formula & system & theory & remark & result \\
\hline
methylated amorphous SiO$_2$ as a model for SiOCH, with 2.8 Si–CH$_3$ nm⁻² and 1.4 OH nm⁻² & reaction OH* + BuNH2 → C4H10N* + H2O (BuNH2 = butylamine), 1.45 nm² cell & rev-vdW-DF2//r2SCAN+rVV10 & not checked against measurements; one patch of a glass that a learned potential made; the slab may have a lower form & energy of the adsorbed products relative to the separated reactants -0.24 eV; energy of the separated products relative to the separated reactants 0.16 eV; desorption energy of the gaseous by-product 0.40 eV \\
formation of cyclo[C(CCH)CCHCHCHCH]* and H* from cyclo[C(CCH)CHCHCHCHCH]* on the Mo(110) facet & - & r2SCAN+rVV10//rev-vdW-DF2 & not checked against measurements & surface reaction energy ΔE, each adsorbate in its own cell 0.15 eV \\
clean Ru(0001) & reaction HfCl4 → HfCl3* + Cl* at a full inhibitor layer of N,N-dimethylaniline (bound by PhNMe2 → C8H10N* + ½ H2; 1.9 per nm²), 1.57 nm² cell & r2SCAN+rVV10 & not checked against measurements; the inhibitors move aside, over an unknown barrier & energy of the adsorbed products relative to the separated reactants -0.09 eV \\
the reaction SiH2OC(CH3)(CHC(CH3)(O))* → SiHOC(CH3)(CHC(CH3)(O))* + H* on Rh(211) & - & RPBE//rev-vdW-DF2 & not checked against measurements; a bond is so stretched that an adsorbate may be little more than its pieces & surface reaction energy ΔE, each adsorbate in its own cell -0.47 eV \\
clean W(110) & reaction BuCHCH2 → C6H11* + H* (by C-H scission; BuCHCH2 = 1-hexene), 1.13 nm² cell & optB88-vdW//r2SCAN+rVV10 & not checked against measurements & energy of the adsorbed products relative to the separated reactants -2.20 eV \\
splitting of surface-bound PO into adsorbed oxygen and phosphorus atoms on Ir(211) & - & optB88-vdW//rev-vdW-DF2 & not checked against measurements & surface reaction energy ΔE, each adsorbate in its own cell -0.41 eV \\
reaction cyclo[CH2CH2CH2CH2CH2CH2]* → cyclo[CH2CH2CH2CH2CH2CH]* + H* on Si-terminated hexagonal MoSi2(10-11) & - & r2SCAN+rVV10//rev-vdW-DF2 & not checked against measurements & surface reaction energy ΔE, each adsorbate in its own cell -0.45 eV \\
bare TiN(100) slab & reaction [C5H7O2]* + HfCl4 → Cl* + [C5H7O2]HfCl3* at a full inhibitor layer of acetylacetone (enol) (bound by Hacac → C5H7O2* + ½ H2; 3.4 per nm²), less one molecule per cell,, 1.78 nm² cell & rev-vdW-DF2//r2SCAN+rVV10 & not checked against measurements; in the adsorbed product the ligand only bridges to the surface & energy of the adsorbed products relative to the separated reactants -1.10 eV \\